{"compound": "Na₂PbBr₄", "space_group": "Cmmm, no. 65", "method": "r²SCAN+rVV10", "pressure coefficient of the band gap dE_g/dP [meV/GPa]": -20.0, "theoretical hydrostatic deformation potential of the gap (dE_g/dlnV) [eV]": 0.33, "theoretical dE_g^dir/d ln V [eV]": 0.79, "incompressibility K [GPa]": 16.5}
{"compound": "ordered InTe₀.₅S₂.₅", "space_group": "P1, no. 1", "method": "r²SCAN+rVV10", "pressure coefficient of the band gap dE_g/dP [meV/GPa]": -53.1, "theoretical hydrostatic deformation potential of the gap (dE_g/dlnV) [eV]": 0.99, "theoretical dE_g^dir/d ln V [eV]": 1.93, "incompressibility K [GPa]": 18.7}
{"compound": "AgMgF₃", "space_group": "Pnma, no. 62", "method": "r²SCAN", "pressure coefficient of the band gap dE_g/dP [meV/GPa]": 6.8, "theoretical hydrostatic deformation potential of the gap (dE_g/dlnV) [eV]": -0.65, "theoretical dE_g^dir/d ln V [eV]": -0.65, "incompressibility K [GPa]": 94.7}
{"compound": "Ba₂(Se₂O₅)(SeO₃)", "space_group": "P-1, no. 2", "method": "r²SCAN", "pressure coefficient of the band gap dE_g/dP [meV/GPa]": -65.6, "theoretical hydrostatic deformation potential of the gap (dE_g/dlnV) [eV]": 1.55, "theoretical dE_g^dir/d ln V [eV]": 1.17, "incompressibility K [GPa]": 23.7}
{"compound": "Li₃AlGeO₅", "space_group": "Pna2₁, no. 33", "method": "r²SCAN", "pressure coefficient of the band gap dE_g/dP [meV/GPa]": 43.4, "theoretical hydrostatic deformation potential of the gap (dE_g/dlnV) [eV]": -3.70, "theoretical dE_g^dir/d ln V [eV]": -2.85, "incompressibility K [GPa]": 85.2}
{"compound": "AgNb₂PS₁₀", "space_group": "C2/c, no. 15", "method": "r²SCAN+rVV10", "pressure coefficient of the band gap dE_g/dP [meV/GPa]": -69.6, "theoretical hydrostatic deformation potential of the gap (dE_g/dlnV) [eV]": 1.58, "theoretical dE_g^dir/d ln V [eV]": 1.58, "incompressibility K [GPa]": 22.6}
{"compound": "Ag2TeSeS2", "space_group": "Cc", "method": "r²SCAN+rVV10", "pressure coefficient of the band gap dE_g/dP [meV/GPa]": -268, "theoretical hydrostatic deformation potential of the gap (dE_g/dlnV) [eV]": 5.38, "theoretical dE_g^dir/d ln V [eV]": 5.38, "incompressibility K [GPa]": 20.0}
{"compound": "PtSe₂", "space_group": "R-3m, no. 166", "method": "r²SCAN+rVV10", "pressure coefficient of the band gap dE_g/dP [meV/GPa]": -228, "theoretical hydrostatic deformation potential of the gap (dE_g/dlnV) [eV]": 7.27, "theoretical dE_g^dir/d ln V [eV]": 2.98, "incompressibility K [GPa]": 31.9}
{"compound": "NaReO4", "space_group": "I41/a", "method": "r²SCAN", "pressure coefficient of the band gap dE_g/dP [meV/GPa]": -70.7, "theoretical hydrostatic deformation potential of the gap (dE_g/dlnV) [eV]": 2.29, "theoretical dE_g^dir/d ln V [eV]": 2.29, "incompressibility K [GPa]": 32.3}
{"compound": "Y(NO₃)₃", "space_group": "P2₁/c, no. 14", "method": "r²SCAN+rVV10", "pressure coefficient of the band gap dE_g/dP [meV/GPa]": 1.0, "theoretical hydrostatic deformation potential of the gap (dE_g/dlnV) [eV]": -0.03, "theoretical dE_g^dir/d ln V [eV]": -0.03, "incompressibility K [GPa]": 25.3}
{"compound": "Ca₂Sb₂O₂Se₃", "space_group": "C2/m, no. 12", "method": "r²SCAN", "pressure coefficient of the band gap dE_g/dP [meV/GPa]": -96.8, "theoretical hydrostatic deformation potential of the gap (dE_g/dlnV) [eV]": 4.07, "theoretical dE_g^dir/d ln V [eV]": 1.27, "incompressibility K [GPa]": 42.0}
{"compound": "LaAu₃Sc₄O₁₂", "space_group": "Im-3, no. 204", "method": "r²SCAN", "pressure coefficient of the band gap dE_g/dP [meV/GPa]": 9.7, "theoretical hydrostatic deformation potential of the gap (dE_g/dlnV) [eV]": -1.82, "theoretical dE_g^dir/d ln V [eV]": -1.97, "incompressibility K [GPa]": 189}
{"compound": "Sr₂FeScO₅", "space_group": "Cmc2₁, no. 36", "method": "r²SCAN+U", "pressure coefficient of the band gap dE_g/dP [meV/GPa]": -7.8, "theoretical hydrostatic deformation potential of the gap (dE_g/dlnV) [eV]": 0.84, "theoretical dE_g^dir/d ln V [eV]": 0.84, "volume dependence of the magnetic moment, ∂ln m/∂ln V": 0.04, "incompressibility K [GPa]": 108}
{"compound": "LaY₃Sc₄O₁₂", "space_group": "Pm, no. 6", "method": "r²SCAN", "pressure coefficient of the band gap dE_g/dP [meV/GPa]": 9.2, "theoretical hydrostatic deformation potential of the gap (dE_g/dlnV) [eV]": -1.59, "theoretical dE_g^dir/d ln V [eV]": -1.59, "incompressibility K [GPa]": 174}
{"compound": "La₃ScAl₂O₉", "space_group": "P-3m1, no. 164", "method": "r²SCAN", "pressure coefficient of the band gap dE_g/dP [meV/GPa]": 10.4, "theoretical hydrostatic deformation potential of the gap (dE_g/dlnV) [eV]": -2.01, "theoretical dE_g^dir/d ln V [eV]": -0.92, "incompressibility K [GPa]": 194}
{"compound": "Zn₃NF₃", "space_group": "Pm-3m, no. 221", "method": "r²SCAN", "pressure coefficient of the band gap dE_g/dP [meV/GPa]": 27.3, "theoretical hydrostatic deformation potential of the gap (dE_g/dlnV) [eV]": -3.93, "theoretical dE_g^dir/d ln V [eV]": -8.49, "incompressibility K [GPa]": 144}